Simulation summary

Q: What does ωB97X-D3(BJ) give for gaseous Sc(OH)2 (name: dihydroxoscandium)?
A: The centre-to-ligand Sc–O distance is 1.863 Å and the angle O-Sc-O is 132 deg.

Q: What does B3LYP-D4/C-PCM give for the second transition state in the aqueous cleavage of the Sc-O bond of Sc(OH)2(H2O)-OSc(OH)2(H2O) (a cluster model of Sc2O3) by H2O2 (keeping its O-O bond) (3 further explicit waters, etchant at 1 mol/L, a path on which the metal first binds the new group; at this point: H transfer)?
A: The Sc(central)–O(leaving) bond length is 2.148 Å and the modulus of the imaginary frequency ω_i is 650 1/cm.